Calculated properties

- low-cristobalite SiO<sub>2</sub> (101) facet terminated by single silanols at 4.9/nm², C atom (in C6H18HfN3; bonded to 3 H and N; one of 6 alike) of the adsorbed product of the step O-H* + HfCp(NMe2)3 → O-Hf(NMe2)3* + CpH, coverage 0.61 per nm²: HSE06 ΔSCF on r²SCAN+rVV10 geometries (remark: its lab check passed, but had no case like this; the product may have lower forms) C 1s core-level binding energy (CLBE, from the surface's pre-adsorption vacuum level, aligned to one measured peak) 290.81 eV
- HfN in Fm-3m, interstitial Zn: RPBE on r²SCAN geometries (remark: not checked against measurements; it pushes an atom of N off its site) heat of solution of Zn from bulk zinc 7.92 eV